DFT results

r2SCAN ΔSCF on r2SCAN+rVV10 geometries predicts that a C atom (in C2H7O2Si; bonded to 3 H and Si; one of 2 alike) of the adsorbed product of the step O-SiMe2(NMe2)* + H2O2 → O-SiMe2(OOH)* + HNMe2 (earlier: SiMe2(NMe2)2 binds at O-H and loses NMe2 as HNMe2) on α-cristobalite SiO₂(101) surface with 4.9 single silanol groups per nm² (adsorbate coverage of 0.61 per nm²) (remark: its lab check passed, but had no case like this; the product may have lower forms) has a BE(C 1s) relative to E_vac of the surface prior to adsorption (single-line experimental calibration) of 289.99 eV.